[PBEsol] Cu2HgGeSe2Te2 (110) surface [Fmm2], 14.9 Å thick film: work function Φ = 4.7 eV
[HSEsol] SrLaAu3 [Cmcm], (001) surface, 9.1 Å film: work function Φ = 3.2 eV
[HSE12s] V3Ru5 (100) surface [Pbam], 13.0 Å thick film: work function Φ = 4.1 eV
[HSEsol+SOC] Hf2CoSn [P21/m], (010) surface, 5.4 Å film: work function Φ = 4.2 eV
[r²SCAN] Ti3Sn (110) surface [Cmcm], 5.0 Å thick film: work function Φ = 4.5 eV
[PBEsol] SmCo2Ge2 (101) surface [I4/mmm], 7.3 Å thick film: work function Φ = 4.3 eV
[r²SCAN] In3Te2, (11-20) film, about 9 Å thick: work function Φ = 4.3 eV
[r²SCAN] Cu3In (0001) surface [P63/mmc], 6.4 Å thick film: work function Φ = 4.5 eV